DFT results

Task: estimate the r2SCAN+rVV10 result for Ba4Pt in R-3m, rhombohedral.
Answer: ρ 4.68 g/cm³, energy relative to the most stable decomposition products 35 meV per atom, cohesive energy per atom 3.40 eV per atom and Fermi-level density of states 0.69 per eV per atom

Q: What does vdW-DF-cx give for Li3BC2 in Cm?
A: The ρ is 1.60 g/cm³, the energy relative to the most stable decomposition products is 52 meV per atom and the Fermi-level density of states is 0.23 per eV per atom.

Q: What does r2SCAN meta-GGA give for ilmenite sodium niobate?
A: The ρ is 4.25 g/cm³ and the cohesive energy per atom is 5.95 eV per atom.
Experiment gives NaNbO3 (lueshite, Pbcm) a density of 4.575 g/cm³ (X-ray density).

Q: What does r2SCAN meta-GGA give for YBeSi in I41md, tetragonal?
A: The ρ is 3.98 g/cm³, the energy relative to the most stable decomposition products is 24 meV per atom, the cohesive energy per atom is 4.88 eV per atom and the Fermi-level density of states is 0.39 per eV per atom.

Task: estimate the r2SCAN meta-GGA result for Cu5Sn in F-43m, cubic.
Answer: ρ 9.04 g/cm³, energy relative to the most stable decomposition products 89 meV per atom, cohesive energy per atom 3.70 eV per atom and Fermi-level density of states 0.41 per eV per atom

Task: estimate the r2SCAN+rVV10 result for TlGaO2 in R32.
Answer: ρ 8.29 g/cm³ and cohesive energy per atom 4.38 eV per atom

Task: estimate the r2SCAN meta-GGA result for Nb2V3Ge in P63/mmc, hexagonal.
Answer: ρ 7.60 g/cm³, energy relative to the most stable decomposition products 21 meV per atom, cohesive energy per atom 5.41 eV per atom and Fermi-level density of states 0.95 per eV per atom

Q: What does r2SCAN meta-GGA give for Cs4HgGa12Sb6P4 in I-42m?
A: The ρ is 5.67 g/cm³, the energy relative to the most stable decomposition products is 68 meV per atom and the cohesive energy per atom is 2.80 eV per atom.

Task: estimate the r2SCAN+rVV10 result for MgAl3NOF12 in R3m.
Answer: ρ 2.56 g/cm³, energy relative to the most stable decomposition products 19 meV per atom and cohesive energy per atom 5.06 eV per atom

Q: What does r2SCAN+D4 give for AsP in Cmc21, orthorhombic?
A: The ρ is 4.06 g/cm³ and the energy relative to the most stable decomposition products is 42 meV per atom.

Q: What does r2SCAN meta-GGA give for Mg2Be4CN2F2 in I4/mmm, tetragonal?
A: The ρ is 2.77 g/cm³, the energy relative to the most stable decomposition products is 234 meV per atom, the cohesive energy per atom is 4.86 eV per atom and the Fermi-level density of states is 0.05 per eV per atom.

Q: What does r2SCAN meta-GGA give for AlReO4 in C2/m, monoclinic?
A: The ρ is 7.90 g/cm³, the energy relative to the most stable decomposition products is 2 meV per atom and the cohesive energy per atom is 6.13 eV per atom.

Task: estimate the r2SCAN meta-GGA result for CsGe8H in P21/m, monoclinic.
Answer: ρ 4.98 g/cm³, energy relative to the most stable decomposition products 37 meV per atom and cohesive energy per atom 3.45 eV per atom

Q: What does r2SCAN meta-GGA give for Hf3TiSn4O12 in R-3?
A: The ρ is 5.93 g/cm³, the energy relative to the most stable decomposition products is 99 meV per atom and the cohesive energy per atom is 6.22 eV per atom.

Task: estimate the GGA-PBEsol result for Sc3ZrON3 in Pm-3m, cubic.
Answer: ρ 5.27 g/cm³, energy relative to the most stable decomposition products 0 meV per atom and Fermi-level density of states 0.23 per eV per atom

Task: estimate the rev-vdW-DF2 result for WSiP3 in R-3m, rhombohedral.
Answer: ρ 5.63 g/cm³